Calculated properties

Calculations on the Ru(0001)/β-Si3N4(0001) CSL heterointerface containing Nb (solute at an Ru site, 0.9 Å from the interface plane, 1.58 nm² of interface per solute atom, matching 25:3 surface unit cells, rotated 30°, Si3N4 at 2.6% and 2.6% strain) with r2SCAN (remark: not checked against measurements; an idealized interface, with no sites tried inside the Si3N4) yield an E_seg relative to a substitutional site in bulk Ru (negative if bound) of -1.00 eV. Calculations on Ag at the [1-100](11-23) STGB in hcp Ru (tilt axis [1-100], boundary plane (11-23)) (solute swapped for a Ru atom 3.1 Å from the plane of the boundary, one per 0.83 nm² of boundary area) with r2SCAN (remark: this method missed its lab check) yield an E_seg relative to a substitutional site in bulk Ru (negative if bound) of -0.26 eV. Calculations on F impurity at the coincidence-matched Ru(0001)/Ta(110) (bcc) heterointerface (lowest-energy interstitial site, 1 solute atom per 0.76 nm², 6:5 surface-cell match, 19.5° rotation, Ta strains of 0.2% and -1.8%) with r2SCAN (remark: not checked against measurements; an idealized interface, with no sites tried inside the Ta) yield an E_seg relative to a substitutional site in bulk Ru (negative if bound) of -3.39 eV. Calculations on the Ru(0001)/Ti(0001) coincidence interface with a solute Si atom (interfacial solute density of one atom per 1.01 nm², 16:13 surface cells in coincidence at 13.9°, titanium layer strained by 2.2% and 2.2%) with r2SCAN (remark: not checked against measurements; an idealized interface, with no sites tried inside the Ti; a lower structure may exist) yield a solute segregation energy to the lowest-energy site from a substitutional site in bulk Ru (negative if bound) of -0.66 eV. Calculations on interfacial Zr at coincident Ru(0001)/3C-SiC(111) (Si-terminated) (solute replacing the most compressed Ru atom, one per 0.76 nm², 4:3 surface-cell coincidence, 30° rotation, strain on SiC 1.4% and 1.4%) with r2SCAN (remark: not checked against measurements; an idealized interface, with no sites tried inside the SiC) yield an E_seg relative to a substitutional site in bulk Ru (negative if bound) of 0.12 eV. Calculations on Ge at the coincidence interface of Ru(0001) with Ta-terminated WC-type TaN(0001) (one solute atom per 1.01 nm², matched at 16:13 surface cells, rotated by 13.9°, TaN strained by 2.2% and 2.2%) with PBEsol (remark: not checked against measurements; an idealized interface, with no sites tried inside the TaN) yield a solute segregation energy to the lowest-energy site from a substitutional site in bulk Ru (negative if bound) of -0.67 eV. Calculations on Re segregant at the Ti-terminated Ru(0001)/TiN(111) coincidence interface (area per solute 1.01 nm², supercell with 16:13 surface cells, rotation angle 13.9°, in-plane strains in TiN of 0.3% and 0.3%) with RPBE (remark: not checked against measurements; an idealized interface, with no sites tried inside the TiN) yield a solute segregation energy to the lowest-energy site from a substitutional site in bulk Ru (negative if bound) of -0.05 eV.